Calculations on the (107) surface of Fe3Ni4 in I4/mmm with r²SCAN yield a WF of 4.8 eV.